{"compound": "Co3NiB2", "space_group": "Fmm2", "method": "DFT (PBEsol)", "near-Fermi-level density of states (DOS, window half-width ≈ 0.2 eV) [states/eV per atom]": 1.166, "spin polarisation in the vicinity of the Fermi level [%]": -49.04, "largest atomic spin magnetic moment [μB]": 0.735}
{"compound": "ScSbS", "space_group": "P4/nmm", "system": "+4.5% [001] uniaxial strain", "method": "WC", "near-Fermi-level density of states (DOS, window half-width ≈ 0.2 eV) [states/eV per atom]": 0.140}
{"compound": "Rh2NpGe2", "space_group": "I4/mmm", "system": "+4.5% [001] uniaxial strain", "method": "DFT (PBEsol)", "near-Fermi-level density of states (DOS, window half-width ≈ 0.2 eV) [states/eV per atom]": 1.721, "spin polarisation in the vicinity of the Fermi level [%]": 72.30, "largest atomic spin magnetic moment [μB]": 3.663, "strain-induced change in total energy [meV per atom]": 17.39, "σ (uniaxial, tension positive) [GPa]": 7.048}
{"compound": "A15 SnV3", "system": "-3.6% [111] uniaxial strain, lateral dimensions fixed", "method": "BEEF-vdW", "near-Fermi-level density of states (DOS, window half-width ≈ 0.2 eV) [states/eV per atom]": 1.506, "strain-induced change in total energy [meV per atom]": 11.12, "σ (uniaxial, tension positive) [GPa]": -6.984}
{"compound": "CuPt8", "space_group": "I4/mmm", "method": "r2SCAN meta-GGA", "near-Fermi-level density of states (DOS, window half-width ≈ 0.2 eV) [states/eV per atom]": 1.137, "VRH shear modulus G [GPa]": 79.28, "E_VRH [GPa]": 216.0, "elastic stiffness c11 [GPa]": 375.5, "elastic stiffness c12 [GPa]": 184.7, "elastic stiffness c13 [GPa]": 223.6}
{"compound": "Sn3Rh5", "space_group": "Cmmm", "system": "biaxial ε∥ = -3.6%, (001) plane", "method": "r2SCAN meta-GGA", "near-Fermi-level density of states (DOS, window half-width ≈ 0.2 eV) [states/eV per atom]": 0.608, "mean in-plane normal stress in the tension-positive convention [GPa]": -12.13}
{"compound": "Cu7PtAu", "space_group": "Imm2", "system": "+2.4% biaxial strain in the (100) plane", "method": "r2SCAN meta-GGA", "near-Fermi-level density of states (DOS, window half-width ≈ 0.2 eV) [states/eV per atom]": 0.324, "strain-induced change in total energy [meV per atom]": 9.913, "mean in-plane normal stress in the tension-positive convention [GPa]": 5.499}
{"compound": "Ir5Ge", "space_group": "C2/m", "method": "DFT (PBEsol)", "near-Fermi-level density of states (DOS, window half-width ≈ 0.2 eV) [states/eV per atom]": 0.847}
{"compound": "Al2O", "space_group": "I4_1/amd", "system": "using the Sc2O cell parameters", "method": "r²SCAN+rVV10", "near-Fermi-level density of states (DOS, window half-width ≈ 0.2 eV) [states/eV per atom]": 0.291}
{"compound": "Pd5Ru", "space_group": "C2/m", "system": "+1.6% [100] uniaxial strain", "method": "HSE06 hybrid DFT", "near-Fermi-level density of states (DOS, window half-width ≈ 0.2 eV) [states/eV per atom]": 0.721}
{"compound": "Ni6Ga2Al", "space_group": "C2/m", "method": "HSEsol", "near-Fermi-level density of states (DOS, window half-width ≈ 0.2 eV) [states/eV per atom]": 0.409}
{"compound": "Cu2PtAg", "space_group": "P2/c", "system": "biaxial ε∥ = +1%, (001) plane", "method": "r2SCAN meta-GGA", "near-Fermi-level density of states (DOS, window half-width ≈ 0.2 eV) [states/eV per atom]": 0.357, "strain-induced change in total energy [meV per atom]": 2.252, "mean in-plane normal stress in the tension-positive convention [GPa]": 2.565}
{"compound": "PtLuC2", "space_group": "P4/nmm", "method": "mBEEF", "near-Fermi-level density of states (DOS, window half-width ≈ 0.2 eV) [states/eV per atom]": 0.240}
{"compound": "Ti4GeC2P", "space_group": "P-6m2", "system": "-1% [11-20] uniaxial strain", "method": "DFT (PBEsol)", "near-Fermi-level density of states (DOS, window half-width ≈ 0.2 eV) [states/eV per atom]": 0.386, "strain-induced change in total energy [meV per atom]": 1.091, "σ (uniaxial, tension positive) [GPa]": -2.729}
{"compound": "La5As4Sb", "space_group": "I4/mmm", "system": "biaxial ε∥ = -0.75%, (001) plane", "method": "DFT (PBEsol)", "near-Fermi-level density of states (DOS, window half-width ≈ 0.2 eV) [states/eV per atom]": 0.107, "strain-induced change in total energy [meV per atom]": 1.967, "mean in-plane normal stress in the tension-positive convention [GPa]": -1.397}
{"compound": "La4GeAsSe2", "space_group": "P2/m", "method": "PBEsol+SOC", "near-Fermi-level density of states (DOS, window half-width ≈ 0.2 eV) [states/eV per atom]": 0.303}